First-principles data

trigonal YbMgSn (space group P31m), neutral Sn-site vacancy (next to 3 Mg and 6 Yb), supercell size: 27 atoms, reference: pure elements by hybrid DFT (HSE06) (remark: doubtful: it includes the strain energy of another functional's geometry) => energy of formation 3.0 eV
monoclinic Ru<sub>4</sub>Ni<sub>3</sub> (space group C2/m) by DFT (LDA) => mean density of states in a window of roughly ±0.2 eV centred on E<sub>F</sub> 1.112 states/eV per atom
monoclinic In<sub>3</sub>Ga<sub>5</sub>Se<sub>4</sub>S<sub>4</sub> (space group Pm), sheet, layer number N = 1 by rVV10 => formation enthalpy -0.5 eV atom⁻¹
Co2AgCu2Al5 (space group Cm), (010) surface, 8.0 Å film by HSE12s => mean density of states in a window of roughly ±0.2 eV centred on E<sub>F</sub> 0.288 states/eV per atom
rhombohedral MgTe (space group R-3m), Bi replacing Te, site fraction 1/14 by vdW-DF => M<sub>tot</sub> per cell 1 μ_B, maximum site-projected spin moment 0.498 μ_B
MgIn6Sn2 (space group P-3m1), (10-10) surface, 9.0 Å film by mTASK => vacuum work function 3.7 eV
monoclinic Mo<sub>2</sub>Ir<sub>3</sub>Co<sub>3</sub> (space group Pm), neutral Co-on-Ir antisite (site 1 of 3), 32 atoms/cell by r²SCAN+rVV10 => mean density of states in a window of roughly ±0.4 eV centred on E<sub>F</sub> 0.616 states/eV per atom, near-E<sub>F</sub> spin polarization 2.26 %, M<sub>tot</sub> per cell 14.46 μ_B, maximum site-projected spin moment 1.462 μ_B
tetragonal La<sub>2</sub>RhBi<sub>4</sub> (space group P-4m2) by hybrid DFT (HSE06) => mean density of states in a window of roughly ±0.4 eV centred on E<sub>F</sub> 0.559 states/eV per atom
Mg3Ga2Al (space group Ibam) by r²SCAN+SOC (remark: doubtful: it includes the strain energy of another functional's geometry) => formation enthalpy -0.1 eV atom⁻¹
triclinic Cd<sub>5</sub>ZnSe<sub>6</sub> (space group P1), Au replacing Cd (site 1 of 5), site fraction 1/10 by PET-OMAD-S (machine-learned potential) => substitutional energy 1.9 eV
tetragonal Nb<sub>3</sub>Al<sub>2</sub> (space group P4/mbm), (100)-oriented surface, t<sub>film</sub> = 17.4 Å by DFT (LDA) (remark: doubtful: it includes the strain energy of another functional's geometry) => surface energy γ 2.7 J/m²
Fe2PtAl3 (space group P4/mmm) by DFT-PBEsol => total magnetic moment per atom 0.1 μ_B/atom
Ti<sub>2</sub>AlC MAX phase (space group P6<sub>3</sub>/mmc), Ge replacing C, site fraction 1/8 by r²SCAN+SOC (remark: doubtful: it includes the strain energy of another functional's geometry) => substitutional energy 4.2 eV
monoclinic GaAlAsSb (space group Cm) by DFT (LDA) => mean density of states in a window of roughly ±0.2 eV centred on E<sub>F</sub> 0.360 states/eV per atom, ⟨v<sub>F</sub>⟩ 9.253 10⁵ m/s
orthorhombic TiNiSi (space group Pnma), neutral Ni-on-Ti antisite, 24-atom cell, from the pure elements by DFT-PBEsol => energy of formation 2.0 eV
monoclinic TiNbSi<sub>4</sub> (space group C2/m), (100)-oriented surface, t<sub>film</sub> = 6.8 Å by r²SCAN+SOC => mean density of states in a window of roughly ±0.2 eV centred on E<sub>F</sub> 0.490 states/eV per atom
monoclinic Ni<sub>3</sub>AgSn<sub>2</sub>Sb (space group Cm) by DFT-PBEsol (remark: without LO-TO splitting) => highest-frequency Γ mode without LO–TO splitting 257 cm⁻¹
monoclinic Fe<sub>2</sub>CoPdNi<sub>2</sub> (space group C2/m) by EAM (force field) => lowest optical phonon frequency at Γ (imaginary shown as negative) 81.41 cm⁻¹
rhombohedral Y<sub>4</sub>CuZn<sub>2</sub>Ga (space group R-3m), (11-20)-oriented surface, t<sub>film</sub> = 9.9 Å by DFT (LDA) => mean density of states in a window of roughly ±0.2 eV centred on E<sub>F</sub> 1.097 states/eV per atom
cubic Cs<sub>2</sub>CdNiF<sub>6</sub> (space group Fm-3m), Zn replacing Cd, site fraction 1/4 by hybrid DFT (HSE06) (remark: not the ground state) => calculated largest energy gap near the Fermi level 5.545 eV, calculated HOMO-LUMO energy gap ΔE<sub>HL</sub> 5.545 eV, M<sub>tot</sub> per cell 8 μ_B, maximum site-projected spin moment 1.813 μ_B
Sn4Si4C3Ge5 (space group P1), Sb substituting for Si (site 1 of 4), 1 in 8 by DFT (r2SCAN) => substitutional energy 0.3 eV
monoclinic Ba<sub>3</sub>Ag<sub>2</sub>Sn<sub>2</sub> (space group C2/m), (010)-oriented surface, t<sub>film</sub> = 4.9 Å by DFT-PBEsol => vacuum work function 1.9 eV
tetragonal ordered AlP<sub>0.2</sub>Sb<sub>0.8</sub> (space group I-4), neutral Al-site vacancy (next to 1 P and 3 Sb), supercell size: 40 atoms, reference: pure elements by DFT (r2SCAN) (remark: doubtful) => energy of formation 3.4 eV
Zn2OS (space group I-42d) by DFT (r2SCAN) => electron effective mass m* 0.18 m_0
tetragonal CrCu<sub>8</sub> (space group I4/mmm), (001)-oriented surface, t<sub>film</sub> = 7.3 Å by HSEsol => vacuum work function 4.3 eV
C54 TiSi<sub>2</sub>, (110)-oriented surface, t<sub>film</sub> = 8.2 Å by hybrid DFT (HSE06) => calculated electronic band gap 0.0 eV; vs experimental value: bulk TiSi2 (face-centred orthorhombic, Fddd): band gap = 0 eV (a metal, no gap)
rhombohedral Ta<sub>6</sub>Al<sub>7</sub> (space group R-3m), (10-11)-oriented surface, t<sub>film</sub> = 8.7 Å by DFT-PBEsol => mean density of states in a window of roughly ±0.2 eV centred on E<sub>F</sub> 0.630 states/eV per atom
monoclinic Sc<sub>2</sub>CoSiGe (space group C2/m), (010)-oriented surface, t<sub>film</sub> = 3.9 Å by hybrid DFT (HSE06) (remark: doubtful: it includes the strain energy of another functional's geometry) => surface energy γ 2.0 J/m²
orthorhombic ordered PtGe<sub>0.5</sub>Sn<sub>0.5</sub> (space group Pmmn), neutral Pt-site vacancy, supercell size: 32 atoms, reference: pure elements by r²SCAN-L (remark: doubtful: it includes the strain energy of another functional's geometry) => energy of formation 1.0 eV
orthorhombic NaLiTe (space group Pnma), (010)-oriented surface, t<sub>film</sub> = 9.1 Å by DFT (LDA) => electron affinity 2.7 eV
trigonal Cs<sub>2</sub>SiH<sub>6</sub> (space group P-3m1), (11-20)-oriented surface, t<sub>film</sub> = 8.6 Å by HISS+SOC => electron affinity 1.7 eV
SrYZn2Ga2 (space group P-3m1), (11-20) surface, 8.9 Å film by WC => vacuum work function 3.6 eV